## niobium iridium silicide NbIrSi (F-43m, no. 216)
optB88-vdW results
electron effective mass: 0.20 electron masses

## silver lanthanum fluoride AgLaF4 (P4/mmm, no. 123)
DFT-PBEsol results
electron effective mass: 0.56 electron masses

## MgYScHfO6 (R3, no. 146)
vdW-DF2 results
electron effective mass: 1.41 electron masses

## Mg5HgS2Te4 (P3m1)
DFT-r2SCAN results
electron effective mass: 0.18 electron masses

## AlB4N5 (I-4m2, no. 119)
GFN1-xTB (tight binding) results
electron effective mass: 1.22 electron masses

## Si3CO8 (C2)
DFT-r2SCAN results
electron effective mass: 0.59 electron masses

## Sr4AsP11 (P1, no. 1)
TM results
remark: doubtful
electron effective mass: 0.54 electron masses

## Sr2SiO4 (Fddd, no. 70)
DFT-r2SCAN results
electron effective mass: 0.43 electron masses